Calculated properties

According to optB88-vdW//rev-vdW-DF2, CH₂OH(ads) on Rh(111) with an initial acetylacetonate coverage of 1.9 per nm² (1.57 nm² cell, acac: acetylacetonate) (remark: the same calculation in rev-vdW-DF2 missed its lab check on clean surfaces; the clean surface's cell may differ in width) has a ΔE_ads relative to the clean surface (positive = weaker adsorption) of -0.07 eV.

According to optB88-vdW//rev-vdW-DF2, CH₃O adsorbed on ethylbenzene-precovered Mo(321) (1.2 PhEt/nm²) (1.67 nm² cell, PhEt: ethylbenzene) (remark: the same calculation in rev-vdW-DF2 missed its lab check on clean surfaces; the clean surface's cell may differ in width) has a ΔE_ads relative to the clean surface (positive = weaker adsorption) of 0.00 eV.

According to r2SCAN+rVV10//rev-vdW-DF2, Ru(C6H6)(chd) adsorbed on Ru(10-15) precovered with 1.2 chd per nm² (1.69 nm² cell, chd: 1,3-cyclohexadiene) (remark: the same calculation in rev-vdW-DF2 missed its lab check on clean surfaces; an adsorbate's ring lies on the surface, and has nearly left its metal; an adsorbed state may be short-lived) has a ΔE_ads relative to the clean surface (positive = weaker adsorption) of 0.93 eV.

According to RPBE//rev-vdW-DF2, Ir(C₂H₄)₂(2,4-pentanedionate) adsorbed on Ir(111) with a precoverage of 7.4 O per nm² (1.61 nm² cell, acac: acetylacetonate) (remark: the same calculation in rev-vdW-DF2 missed its lab check on clean surfaces; it may split as it lands) has a ΔE_ads relative to the clean surface (positive = weaker adsorption) of 1.33 eV.